Calculated properties

Task: estimate the PBE result for the (100) surface of PtCdPb [P4/nmm] (9.5 Å film).
Answer: work function 4.02 eV

Task: estimate the r2SCAN result for a (111) film of Au (about 12 Å thick, with Pt for the outermost Au).
Answer: work function 5.77 eV

Task: estimate the LDA result for a thin (100)-oriented layer of Li2VO2F (about 9 Å thick (on the ordered crystal's own axes), with Fe for the outermost V).
Answer: work function 4.50 eV

Q: What does PBE give for the (100) surface plane of CaN2 [I4/mmm, #139] (10.6 Å film)?
A: The work function is 2.56 eV.

Task: estimate the PBE result for the (110) surface of beta-LiAl [Fd-3m] (6.7 Å film).
Answer: work function 4.05 eV

Task: estimate the PBEsol result for the (100) surface plane of Sr2CuO3 [Immm, #71] (7.1 Å film).
Answer: work function 1.10 eV

Q: What does WC give for the (100) surface plane of marcasite-type FeSe2 (21.2 Å film)?
A: The work function is 4.60 eV.

Task: estimate the PBE+D3 result for a nanosheet of CuSnO2 [P4mm, #99] (2 layers) (remark: doubtful).
Answer: work function 5.06 eV

Task: estimate the PBEsol result for the (100) surface of HfV3 [Cmmm] (9.2 Å film).
Answer: work function 3.59 eV

Q: What does PBE give for the (100) surface plane of ordered W0.5Mo0.5Si2 [C2/m, #12] (8.1 Å film)?
A: The work function is 4.54 eV.

Q: What does PBE give for the (010) surface of Ca2WN2 [C2/m] (5.2 Å film)?
A: The work function is 2.71 eV.

Q: What does LDA give for the (001) surface plane of FeSb2 [Pnnm, #58] (6.2 Å film) (remark: doubtful)?
A: The work function is 4.36 eV.